crystal & theory & remark & result \\
\hline
Ni$_{3}$In/SiO$_{2}$ interface & DFT (r2SCAN) & a learned potential made the glass & Φ$_{m}$,eff 4.056 eV; vacuum work function of the separated metal slab 4.257 eV; unrelaxed interfacial separation energy per unit area 0.165 J/m2 \\
crystalline Zn/Al$_{2}$O$_{3}$ interface, with 2 interfacial O atoms per nm² & DFT (r2SCAN) & a learned potential made the glass; this method failed its lab check & Φ$_{m}$,eff 4.372 eV \\
crystalline Hf3TiN4 on amorphous Al2O3 with 2 O/nm² between them & DFT (r2SCAN) & a learned potential made the glass; this method failed its lab check & Φ$_{m}$,eff 3.830 eV \\
Y$_{3}$Nb/SiO$_{2}$ interface & DFT (r2SCAN) & a learned potential made the glass & Φ$_{m}$,eff 3.273 eV; vacuum work function of the separated metal slab 2.876 eV \\
Cu$_{3}$La/Al$_{2}$O$_{3}$ interface & DFT (r2SCAN) & a learned potential made the glass; this method failed a lab check: effective work function on HfO₂ & Φ$_{m}$,eff 3.427 eV \\
Hf$_{3}$Nb/SiO$_{2}$ interface & DFT (r2SCAN) & a learned potential made the glass & Φ$_{m}$,eff 3.743 eV; vacuum work function of the separated metal slab 3.518 eV; unrelaxed interfacial separation energy per unit area 2.900 J/m2 \\
Cr$_{3}$Cu/Al$_{2}$O$_{3}$ interface & DFT (r2SCAN) & a learned potential made the glass; this method failed a lab check: effective work function on HfO₂ & Φ$_{m}$,eff 4.064 eV \\
largely disordered TlW/HfO$_{2}$ interface, with 2 interfacial O atoms per nm² & DFT (r2SCAN) & a learned potential made the glass; this method failed its lab check & Φ$_{m}$,eff 4.209 eV \\
CrPd/ZrO$_{2}$ interface & DFT (r2SCAN) & a learned potential made the glass; this method failed a lab check: effective work function on HfO₂ & Φ$_{m}$,eff 4.308 eV \\
Mn$_{3}$Fe/HfO$_{2}$ interface & DFT (r2SCAN) & a learned potential made the glass; this method failed a lab check: effective work function on HfO₂ & Φ$_{m}$,eff 4.028 eV \\
crystalline Hf$_{3}$AlN$_{4}$/Al$_{2}$O$_{3}$ interface, with 2 interfacial O atoms per nm² & DFT (r2SCAN) & a learned potential made the glass; this method failed its lab check & Φ$_{m}$,eff 3.601 eV \\
crystalline W$_{3}$Os/HfO$_{2}$ interface, with 4.5 interfacial O atoms per nm² & DFT (r2SCAN) & a learned potential made the glass; this method failed its lab check & Φ$_{m}$,eff 4.570 eV \\
Nb$_{3}$Mn/HfO$_{2}$ interface & DFT (r2SCAN) & a learned potential made the glass; this method failed a lab check: effective work function on HfO₂ & Φ$_{m}$,eff 3.779 eV \\
crystalline Mo$_{3}$Pt/ZrO$_{2}$ interface, with 7 interfacial O atoms per nm² & DFT (r2SCAN) & a learned potential made the glass; this method failed its lab check & Φ$_{m}$,eff 4.583 eV \\
crystalline Al$_{3}$Mo/HfSiO$_{4}$ interface & DFT (r2SCAN) & a learned potential made the glass; this method failed its lab check & Φ$_{m}$,eff 4.116 eV \\
Mo$_{3}$Ni/SiO$_{2}$ interface & DFT (r2SCAN) & a learned potential made the glass & Φ$_{m}$,eff 4.161 eV; vacuum work function of the separated metal slab 4.165 eV; unrelaxed interfacial separation energy per unit area 1.402 J/m2 \\
crystalline NiW/HfO$_{2}$ interface & DFT (r2SCAN) & a learned potential made the glass; this method failed its lab check & Φ$_{m}$,eff 4.287 eV \\
crystalline HfNbN$_{2}$/ZrO$_{2}$ interface & DFT (r2SCAN) & a learned potential made the glass; this method failed its lab check & Φ$_{m}$,eff 3.474 eV \\
crystalline Tc$_{3}$Zr/ZrO$_{2}$ interface, with 7 interfacial O atoms per nm² & DFT (r2SCAN) & a learned potential made the glass; this method failed its lab check & Φ$_{m}$,eff 4.065 eV \\
crystalline Pd/HfO$_{2}$ interface & DFT (r2SCAN) & a learned potential made the glass; this method failed its lab check & Φ$_{m}$,eff 5.074 eV \\
Ru$_{3}$Ti/SiO$_{2}$ interface & DFT (r2SCAN) & a learned potential made the glass & Φ$_{m}$,eff 4.226 eV; vacuum work function of the separated metal slab 4.103 eV \\
crystalline Hf3ZrC4 on amorphous Al2O3 with 7 O/nm² between them & DFT (r2SCAN) & a learned potential made the glass; this method failed its lab check & Φ$_{m}$,eff 4.140 eV \\
crystalline W$_{3}$AlC$_{4}$/Al$_{2}$O$_{3}$ interface, with 2 interfacial O atoms per nm² & DFT (r2SCAN) & a learned potential made the glass; this method failed its lab check & Φ$_{m}$,eff 4.501 eV \\
crystalline Pd3Nb on amorphous HfO2 with 7 O/nm² between them & DFT (r2SCAN) & a learned potential made the glass; this method failed its lab check & Φ$_{m}$,eff 5.275 eV \\
crystalline IrW on amorphous Al2O3 with 4.5 O/nm² between them & DFT (r2SCAN) & a learned potential made the glass; this method failed its lab check & Φ$_{m}$,eff 5.207 eV \\
PdRu/HfSiO$_{4}$ interface & DFT (r2SCAN) & a learned potential made the glass; this method failed a lab check: effective work function on HfO₂ & Φ$_{m}$,eff 4.824 eV \\
crystalline Hf/HfO$_{2}$ interface, with 4.5 interfacial O atoms per nm² & DFT (r2SCAN) & a learned potential made the glass; this method failed its lab check & Φ$_{m}$,eff 3.502 eV \\
Mo$_{3}$Pt/HfSiO$_{4}$ interface & DFT (r2SCAN) & a learned potential made the glass; this method failed a lab check: effective work function on HfO₂ & Φ$_{m}$,eff 4.373 eV \\
crystalline MoN/HfO$_{2}$ interface, with 7 interfacial O atoms per nm² & DFT (r2SCAN) & a learned potential made the glass; this method failed its lab check & Φ$_{m}$,eff 5.451 eV \\
largely disordered Pb3Ir on amorphous Al2O3 with 2 O/nm² between them & DFT (r2SCAN) & a learned potential made the glass; this method failed its lab check & Φ$_{m}$,eff 4.234 eV \\
largely disordered Ba$_{3}$Al/HfSiO$_{4}$ interface, with 4.5 interfacial O atoms per nm² & DFT (r2SCAN) & a learned potential made the glass; this method failed its lab check & Φ$_{m}$,eff 3.500 eV \\
largely disordered VZr/Al$_{2}$O$_{3}$ interface, with 2 interfacial O atoms per nm² & DFT (r2SCAN) & a learned potential made the glass; this method failed its lab check & Φ$_{m}$,eff 3.555 eV \\